Simulation summary

compound  symmetry  theory  remark  ΔE_mix vs. Imm2 HfZr2Ni3Sn3 and Imm2 HfTi2Ni3Sn3 [meV atom⁻¹]
HfZrTiNi3Sn3  Cm  DFT (PBEsol)  doubtful: it includes the strain energy of another functional's geometry  5.923